Crystal & Symmetry & Case & Theory & Remark & Energy of formation [eV] \\
\hline
orthorhombic ZrSi$_{2}$C$_{3}$ & Pmm2 & neutral C monovacancy (VC) (site 3 of 4), 48-atom simulation cell, with respect to the elemental phases & HSE & doubtful: it includes the strain energy of another functional's geometry & 0.1 \\